Calculated properties

Within r2SCAN+rVV10, an isolated Sc impurity in Hf3Te2 (I4/mmm, tetragonal) (remark: it replaces Hf) is found to have a solution energy referenced to the solute chemical potential at saturation of 0.68 eV and a solute misfit volume of 2.9 Å³ per solute atom.
Within DFT (r2SCAN), an isolated Ca impurity in η-AuSn4 (Ccce, orthorhombic) (remark: it replaces Sn) is found to have a solution energy referenced to the solute chemical potential at saturation of 0.41 eV and a solute misfit volume of 4.2 Å³ per solute atom.
Within DFT (r2SCAN), a dilute Pd solute in IrSn4 (P3121) (remark: it replaces Ir) is found to have a solution energy referenced to the solute chemical potential at saturation of 0.32 eV and a solute misfit volume of 3.4 Å³ per solute atom.
An isolated Mo impurity in GdRu2SiC (Cmcm, orthorhombic) was studied in DFT (r2SCAN) (remark: it replaces Si), where its solution energy referenced to the solute chemical potential at saturation equals 0.21 eV and its solute misfit volume equals 5.9 Å³ per solute atom.
An isolated Al impurity in MnFe6Ga6 (Immm, orthorhombic) was studied in DFT (r2SCAN) (remark: it replaces Ga), where its solution energy referenced to the solute chemical potential at saturation equals 0.06 eV, its solute misfit volume equals -0.7 Å³ per solute atom and its solute magnetic moment equals -0.1 μB.
Within DFT (r2SCAN), dilute F incorporated on the C sublattice (F_C) in dimolybdenum carbide (Mo2C) (P-31m, trigonal) is found to have a solution energy referenced to the solute chemical potential at saturation of 4.06 eV and a solute misfit volume of 5.2 Å³ per solute atom.
An isolated V impurity in D024 TiPd3 (P6_3/mmc, hexagonal) was studied in DFT (r2SCAN) (remark: it replaces Ti), where its solution energy referenced to the solute chemical potential at saturation equals -0.11 eV, its solute misfit volume equals 0.3 Å³ per solute atom and its solute magnetic moment equals 2.1 μB.
An isolated Fe impurity in V3Te4 (C2/m, monoclinic) was studied in DFT (r2SCAN) (remark: it replaces V), where its solution energy referenced to the solute chemical potential at saturation equals 0.43 eV, its solute misfit volume equals -1.2 Å³ per solute atom and its solute magnetic moment equals 3.2 μB.